DFT results

LiV3Co4Sb4 (I-42m) by r²SCAN -> E above hull 0.0 meV/atom, cohesive energy 4.03 eV per atom, crystal density 7.68 g/cm^3, energy of formation including the spin-orbit interaction -0.303 eV per atom
MgFeSb6 (C2/m) by r2SCAN+rVV10 -> largest local spin moment inside an integration sphere 2.23 μ_B
CsCoCrCl6 (C2) by r2SCAN+U+rVV10 -> formation energy -1.50 eV per atom
Sr2NiPd3Sb4 (P-4m2) by r²SCAN -> (ρλ)_max (worst transport axis) 47.8 ×10⁻¹⁶ Ω m²
Sr3PbCl8 (I4/mmm) by HSE06 -> theoretical direct gap E_g^dir 5.79 eV, theoretical electronic band gap E_g with SOC included 4.55 eV, theoretical smallest direct gap including spin–orbit coupling (SOC) 4.91 eV
YSc3Ir4 (P4/mmm) by r²SCAN -> Fermi-level DOS including spin-orbit effects 0.28 per eV per atom, cohesive energy with SOC 6.21 eV per atom
La12Co6Sn (Im-3) by r²SCAN -> d_NN(Co–Co) 2.27 Å, nearest-neighbour bond length d(La–Co) 2.79 Å, nearest-neighbour bond length d(La–Sn) 3.72 Å
Ca2LaSi4 (Immm) by r²SCAN -> bare plasma frequency ω_pl 3.36 eV, Fermi velocity v_F (rms) 4.94 ×10⁵ m/s, electrical resistivity times electron MFP 22.9 ×10⁻¹⁶ Ω m², lowest plasma frequency ω_p 2.67 eV, ħω_p (max) 4.36 eV, ρλ along the most favorable axis 14.9 ×10⁻¹⁶ Ω m²